Within DD-PBE0 on HSE06 geometries, Si-site P in α-quartz O2Si (space group P3_221) (charge 0, spin 1/2, about C2 symmetry, nucleus: O with 2 Si at 1.61 to 1.62 Å, 4.09 Å from the atom with the most spin, mean of 2 alike) (remark: this charge is never the stable one) is found to have a ¹⁷O Fermi contact term of -4.56 MHz, a ¹⁷O dipolar hyperfine coupling T (A∥ = a_iso + 2T) of -1.66 MHz, a ¹⁷O quadrupole coupling constant of -5.13 MHz and a Voronoi spin population of the atom of 0.009 electrons.
Within DD-PBE0 on HSE06 geometries, Hf-site P in baddeleyite-type HfO2 (charge 0, spin 1/2, about C1 symmetry, nucleus: O with 1 P at 1.59 Å and 2 Hf at 2.19 to 2.22 Å, 1.59 Å from the atom with the most spin) (remark: this charge is never the stable one) is found to have a ¹⁷O Fermi contact term of -22.2 MHz, a ¹⁷O dipolar hyperfine coupling T (A∥ = a_iso + 2T) of -14.0 MHz, a ¹⁷O quadrupole coupling constant of -5.28 MHz and a Voronoi spin population of the atom of 0.075 electrons.